Simulation summary

Crystal  Symmetry  Method  g(EF) [per eV per atom]
Ca3ScRh8  R3m  DFT (r2SCAN)  0.92